| compound | space group | system | expt. | theory | remark | result |
|---|---|---|---|---|---|---|
| HfZrO3Te | - | two-dimensional (2D) nanosheet | - | WC | doubtful | CBM depth below vacuum 4.14 eV |
| trilithium arsenide | P6/mmm, no. 191 | neutral vacancy on the arsenic sublattice, simulation box of 32 atoms | - | PBE | doubtful: the moment doesn't fit the electron count, so bands are partly filled on this k-mesh | total spin moment ms of the cell 0.888 Bohr magnetons; maximum spin magnetic moment on a single atom 0.012 Bohr magnetons |
| ScGe2SbTe5 | P3m1, no. 156 | neutral scandium on the antimony site, 36 atoms per supercell, pure elements as reference | - | LDA | doubtful: it includes the strain energy of another functional's geometry | formation energy E_f -2.64 eV |
| cubic boron monoarsenide(110) | F-43m, no. 216 | 8.5-Å-thick slab | - | PBEsol | - | surface energy 1.70 J/m² |
| tungsten digermanide | Immm, no. 71 | hafnium on the tungsten site, (100)-oriented, in-plane biaxial strain of +0.8%, 1 of 9 sites doped | - | r2SCAN | - | density of states within about 0.4 eV of the Fermi energy 0.282 states/eV per atom |
| hafnium zirconate | Pc, no. 7 | - | - | MACE-MPA-0 (machine-learned potential) | - | volume per atom 12.0 Å³ per atom |
| potassium chloropalladite | P4/mmm, no. 123 | - | formation enthalpy = -1082 kJ/mol, or -1.602 eV/atom (298 K) | PBEsol | - | ΔHf -1.42 eV atom⁻¹ |
| WMoS4 | - | vanadium on the molybdenum site in a sheet, with 16.7% vanadium and +2% equibiaxial strain in the sheet plane | - | vdW-DF2 | doubtful: the k-mesh, or the interpolation on it, may be too coarse | total spin moment ms of the cell 0.938 Bohr magnetons; maximum spin magnetic moment on a single atom 0.412 Bohr magnetons |
| Co2CdSi | P4/mmm, no. 123 | - | - | PBE | without LO-TO splitting | highest Γ-point phonon frequency 366 cm^-1 |
| NbSeTe | P63mc, no. 186 | two-dimensional (2D) nanosheet, 3-layer | - | PBE+D3(BJ) | - | energy of cleavage 0.64 J/m² |
| zinc-blende SiGe(110) | - | 21.8-Å-thick slab passivated with hydrogen | - | r2SCAN+rVV10 | - | CBM depth below vacuum 3.58 eV |
| Hf2Pt2S7Se | P1, no. 1 | neutral hafnium interstitial, 24 atoms per supercell, pure elements as reference | - | LDA | doubtful: it includes the strain energy of another functional's geometry | formation energy E_f -2.60 eV |
| rhombohedral chromic bromide | - | two-dimensional (2D) nanosheet, 2-layer | - | r2SCAN+rVV10 | - | ionization potential 6.91 eV |
| CaZn3O4 | Amm2, no. 38 | nitrogen on the oxygen site (next to 2 Ca and 2 Zn), x_N = 12.5% | - | r2SCAN | - | cell parameter a 3.348 Å; cell length b 7.905 Å; cell length c 8.400 Å; average distance from the dopant site to its 4 nearest neighbors 2.065 Å; relative change in volume per atom 1.373 % |
| delta-WN | P-6m2 | (11-20) surface, 8.6 Å film | WN (phase not stated): work function = 5 eV (capacitor top electrode material) | PBE | - | E_vac − EF 4.47 eV |
| mercury(II) sulfide | P63mc, no. 186 | bismuth on the sulfur site (site 1 of 2), (0001)-oriented, in-plane biaxial strain of +0.75%, 1 of 16 sites doped | - | PBEsol | doubtful: the moment doesn't fit the electron count, so bands are partly filled on this k-mesh | total spin moment ms of the cell 0.669 Bohr magnetons; maximum spin magnetic moment on a single atom 0.155 Bohr magnetons |
| beta-cristobalite silicon(IV) oxide | I-42d, no. 122 | hydrogen on the oxygen site, 1 out of 16 | undoped SiO2 (phase not stated): band gap = 9.0 eV (indirect) | HSE06@PBE | - | calculated largest energy gap near the Fermi level 4.214 eV; calculated E_LUMO − E_HOMO 2.121 eV; total spin moment ms of the cell 1 Bohr magnetons; maximum spin magnetic moment on a single atom 0.200 Bohr magnetons |
| Pb3SeTe2(10-10) | P-3m1, no. 164 | 11.6-Å-thick slab | - | PBEsol | - | ionization potential 4.55 eV |
| NbW2Mo2C5 | P3m1, no. 156 | titanium on the tungsten site (site 2 of 2), 1 out of 8 | - | PBEsol | - | density of states within about 0.4 eV of the Fermi energy 0.383 states/eV per atom |
| vacancy-ordered double perovskite Cs2TeCl6 | Fm-3m | (111) surface, 12.5 Å film | - | PBEsol | - | ionization potential 6.15 eV |
| CdSn3O4 | Amm2 | sheet, 2 layers | - | PBE+D3(BJ) | doubtful | CBM depth below vacuum 4.32 eV |
| MgCdS2 | P3m1, no. 156 | neutral cadmium on the magnesium site, simulation box of 36 atoms | - | r2SCAN | - | calculated largest energy gap near the Fermi level 2.428 eV; calculated E_LUMO − E_HOMO 2.428 eV |
| CuZn | - | (110) film, about 8 Å thick, with Ag for the outermost Cu | - | LDA | - | density of states within about 0.2 eV of the Fermi energy 0.371 states/eV per atom |
| Sn3Bi2(0001) | P-3m1, no. 164 | 7.0-Å-thick slab | - | PBE | - | average nearest-neighbor distance ⟨dNN⟩ 3.139 Å; vertical distance between the film's topmost and bottommost nuclei 3.577 Å; minimum distance between any two atoms 3.092 Å |
| Sn3PbSe4 | Pm-3m, no. 221 | - | - | LDA | - | vL (polycrystal) 3.874 km/s; transverse elastic wave velocity in the polycrystal 2.152 km/s; elastic Debye temperature θD 241.2 K |
| Ca3S2Se(11-20) | P-6m2, no. 187 | 10.0-Å-thick slab | - | r2SCAN | - | ionization potential 4.60 eV |
| Cd2HgS3 | Cm, no. 8 | antimony on the sulfur site (next to 2 Cd and 2 Hg), 1 out of 15 | - | MACE-MPA-0 (machine-learned potential) | - | substitution energy 1.41 eV |
| NaLiC2 | C2, no. 5 | neutral hydrogen at an interstitial site, 24 atoms per supercell, pure elements as reference | - | r2SCAN | doubtful: it includes the strain energy of another functional's geometry | formation energy E_f 2.07 eV |
| BaSrHf2O6 | P4/mmm, no. 123 | - | - | MACE-MPA-0+D3(BJ) (machine-learned potential) | - | ΔHf -3.62 eV atom⁻¹ |
| aluminum orthoniobate(010) | Pbcn, no. 60 | 11.3-Å-thick slab | - | PBEsol | - | ionization potential 6.83 eV |
| InAlAsSb(11-20) | R3m, no. 160 | 8.6-Å-thick slab | - | PBEsol | - | average nearest-neighbor distance ⟨dNN⟩ 2.567 Å; vertical distance between the film's topmost and bottommost nuclei 7.667 Å; minimum distance between any two atoms 2.463 Å |
| BN | P-6m2 | sheet, 2 layers | - | non-SCC DFTB+LJ (tight binding) | doubtful: it includes the strain energy of another functional's geometry | energy of cleavage 0.61 J/m² |